Computed values

Formula  Space group  Theory  Average volume per atom [Å^3/atom]
monoclinic Cu3InO3  C2/c, no. 15  DFT (r2SCAN)  12.9